Simulation summary

crystal  space group  case  functional  remark  result
Sc4Au4Sn3Ge  P-43m  -  r²SCAN  doubtful: the gap is so narrow that the bands may be inverted  hole effective mass mh* harmonically averaged over directions 0.287 mₑ
Cr(001) surface  Im3̄m  5.6 Å film  r²SCAN  doubtful  average DOS within approximately ±0.2 eV of the Fermi level 1.270 states/eV per atom
CdO₃Sn  R32  Bi substitutional on Sn, 1 in 6  GGA-PBE  doubtful: it includes the strain energy of another functional's geometry  substitution energy E_sub 2.06 eV
N₃Ti₂Zr  I4/mmm  neutral missing Ti atom, 30-atom cell  r2SCAN+SOC  -  average DOS within approximately ±0.4 eV of the Fermi level 0.274 states/eV per atom
As₂In₃Sb  P3m1  -  GGA-PBEsol  -  unit cell dimension a 4.410 Å; unit cell dimension c 10.81 Å; mass per unit volume 5.619 g cm⁻³; avg. NN distance rNN 2.665 Å; min. internuclear distance 2.632 Å
CdS₂SeZn₂  Imm2  neutral antisite Zn on the Cd sublattice, 30-atom cell, from the pure elements  PET-OMAD-S (machine-learned potential)  -  ΔEf -0.30 eV
ordered Mg₀.₅Cd₀.₅Se₀.₂₅Te₀.₇₅  Pmmm  neutral antisite Se on the Te sublattice (next to 2 Cd and 4 Mg), 32-atom cell, from the pure elements  AM05  doubtful: it includes the strain energy of another functional's geometry  ΔEf -0.44 eV
HfZrC2  R-3m  N substituting for C, 1 in 14  PET-OMat-S (machine-learned potential)  -  substitution energy E_sub -2.30 eV